DFT results

| crystal | symmetry | case | theory | remark | result |
|---|---|---|---|---|---|
| BaSrAl4O8 | Imm2 | neutral O interstitial, 28-atom cell, from the pure elements | SevenNet-l3i5 (machine-learned potential) | - | formation energy 1.35 eV |
| Ca2BiAs | P4/mmm | (110) surface, 12.5 Å film | HSE06 hybrid DFT | doubtful: it includes the strain energy of another functional's geometry | surface energy 0.46 J m-2 |
| hafnium iridium antimonide Hf$_{6}$IrSb$_{2}$ | P31m | neutral hafnium-site vacancy (13-fold site), 27-atom supercell, referenced to the pure elements | r2SCAN+D3(BJ) | - | formation energy 2.77 eV |
| hafnium iron palladium antimonide Hf$_{2}$FePdSb$_{2}$ | I-42d | - | HSE06 hybrid DFT | - | ΔE$_{f}$ -0.58 eV atom⁻¹ |
| Zr3Al2O | P4132 | - | r2SCAN+rVV10 | - | DOS near E$_{F}$ (about ±0.4 eV) 0.467 states/eV per atom |
| Pb$_{3}$Se$_{2}$Te | P2/m | (110) surface plane, film 11.4 angstroms in thickness | HSE06 hybrid DFT | - | ionization potential 4.97 eV |
| gadolinium bismuth oxide Gd$_{6}$BiO$_{12}$ | R-3 | neutral native oxygen interstitial, 38-atom simulation cell | GGA-PBEsol | - | maximum host-atom displacement Δr$_{max}$ 1.336 angstrom |
| vanadium manganese silicide V$_{5}$Mn$_{6}$Si | Cmmm | (010) surface plane, film 6.0 angstroms in thickness | GGA-PBEsol | doubtful | surface energy 3.58 J m-2 |
| strontium iodide SrI$_{2}$ | R-3m | two-dimensional crystal, layer count 1 | HSE06+D3 | - | cleavage energy E$_{cl}$ 0.10 J m-2 |
| Ca$_{6}$Mg$_{5}$Al intermetallic | C2/m | neutral calcium-site vacancy (next to 1 Al, 6 Ca and 7 Mg), 24-atom simulation cell | HISS | - | DOS near E$_{F}$ (about ±0.4 eV) 0.580 states/eV per atom |
| CHf$_{2}$N$_{3}$Ti$_{2}$ | R3m | neutral native nitrogen interstitial, 32-atom supercell, referenced to the pure elements | r2SCAN meta-GGA | - | formation energy 2.92 eV |
| Ti$_{4}$Fe intermetallic | I4/m | (100) surface plane, film 3.5 angstroms in thickness | vdW-DF-cx | doubtful: it includes the strain energy of another functional's geometry | surface energy 2.44 J m-2 |
| AsB$_{3}$P$_{2}$ | Pmm2 | neutral arsenic on the boron site (site 3 of 4), 24-atom supercell, referenced to the pure elements | r2SCAN meta-GGA | doubtful | formation energy 4.37 eV |
| As$_{3}$Ga$_{3}$InP | R3m | lead substitutional on indium, 1-in-4 replacement | HSE06 hybrid DFT | doubtful | calculated max. energy gap near E$_{F}$ 0.373 eV |
| Ag2In3 | C2/m | (100) surface, 9.0 Å film | HSE06 hybrid DFT | - | work function Φ 4.19 eV |
| lead telluride PbTe$_{2}$ | Pa-3 | neutral lead-site vacancy, supercell of 24 atoms, under lead-rich conditions | GGA-PBEsol | - | formation energy 1.57 eV |
| Ag$_{3}$SiTe$_{4}$ | I-42m | bromine substitutional on tellurium, 1-in-16 replacement | PET-OMat-S (machine-learned potential) | - | ΔE$_{sub}$ -0.75 eV |
| KLaSSe | R3m | (11-20) surface plane, film 8.6 angstroms in thickness | GGA-PBEsol | - | electron affinity χ 2.11 eV |
| La$_{2}$ScIr$_{4}$Ga$_{3}$ intermetallic | C222 | barium substitutional on lanthanum, 1-in-6 replacement | vdW-DF | - | DOS near E$_{F}$ (about ±0.4 eV) 0.546 states/eV per atom |
| As$_{5}$Ga$_{8}$P$_{3}$ | R3m | neutral phosphorus-site vacancy (site 2 of 3), 48-atom supercell, referenced to the pure elements | HSE06 hybrid DFT | doubtful: it includes the strain energy of another functional's geometry | formation energy 3.82 eV |
| strontium lanthanum copper arsenide SrLaCu$_{2}$As$_{2}$ | P-3m1 | tantalum substitutional on strontium, 1-in-4 replacement | SG4 | - | DOS near E$_{F}$ (about ±0.4 eV) 0.514 states/eV per atom |
| AgZnIn intermetallic | P3m1 | neutral indium on the zinc site, 27-atom supercell, referenced to the pure elements | SevenNet-l3i5 (machine-learned potential) | - | formation energy -0.03 eV |
| Mg5La2Sc | I4/mmm | (100) surface, 10.0 Å film | GGA-PBEsol | doubtful: the cells may differ in a second way, such as a distortion that only some of them made, so their differences needn't come from the stated change | surface energy 0.89 J m-2 |
| CoNi2 | - | (001) film, about 10 Å thick, with Pt for the outermost Ni | HSE03 | - | work function Φ 4.94 eV |
| calcium titanium oxide CaTi$_{2}$O$_{4}$ | Cmcm | tantalum substitutional on titanium, 1-in-12 replacement | r2SCAN meta-GGA | - | DOS near E$_{F}$ (about ±0.4 eV) 0.416 states/eV per atom |
| indium gallium selenide In$_{5}$Ga$_{3}$Se$_{8}$ | Pm | neutral gallium-site vacancy (site 1 of 3), 32-atom simulation cell | HSE06+D3(BJ) | doubtful | calculated max. energy gap near E$_{F}$ 0.617 eV; net spin magnetic moment per cell 0.500 μB; largest local magnetic moment (spin contribution) 0.048 μB |
| Zr8Au | I4/mmm | (110) surface, 13.5 Å film | GGA-PBEsol | - | work function Φ 4.07 eV |
| NiAgBi$_{2}$ intermetallic | P-3m1 | (11-20) surface plane, film 12.9 angstroms in thickness | HSE06 hybrid DFT | doubtful | DOS near E$_{F}$ (about ±0.2 eV) 0.336 states/eV per atom |
| rubidium potassium sodium antimonide RbKNaSb | F-43m | neutral potassium-site vacancy, 32-atom simulation cell | EV93 | - | largest local magnetic moment (spin contribution) 0.052 μB |
| Ba$_{4}$Zn$_{2}$In intermetallic | R-3m | (0001) surface plane, film 9.3 angstroms in thickness | r2SCAN+SOC | doubtful: it includes the strain energy of another functional's geometry | surface energy 0.28 J m-2 |
| hafnium platinum palladium telluride HfPtPd$_{2}$Te$_{8}$ | P3m1 | - | GGA-PBEsol | - | DOS near E$_{F}$ (about ±0.4 eV) 0.438 states/eV per atom |
| NiAu$_{5}$ intermetallic | C2/m | - | GGA-PBEsol | - | bulk modulus B$_{0}$ 180 GPa |